First-principles data

| crystal | symmetry | case | functional | result |
|---|---|---|---|---|
| wolframite-type InTaO4 | - | La incorporated on the Ta sublattice (LaTa), site fraction 1/4 | r2SCANh | calculated widest band gap in the vicinity of the Fermi level 3.843 eV; total magnetic moment per cell 2 μB; largest local spin magnetic moment μ_spin 0.415 μB |
| PdCu3Ga3 | P6_3/m | - | PET-OMAD-S (machine-learned potential) | min. optical phonon freq. at Γ (imag. as negative) 51.52 1/cm |
| ordered Hg0.2Mg0.4Zn0.4Se0.2Te0.8 | Cm | - | PET-OMat-S (machine-learned potential) | shear sound speed (polycrystalline) 1.770 km/s; Debye temperature from elastic constants 186.6 K |
| Y3Sc2AlN6 | C2/m | (010) slab, 9.8 Å slab | GGA-PBEsol | E_surf 2.3 J/m^2 |